GaSeCl (Pmn21) / r2SCAN+rVV10 shifted to the HSE06 gap / refractive index at 589 nm (along a): 2.33 / refractive index at 589 nm (along b): 2.20 / refractive index at 589 nm (along c): 2.27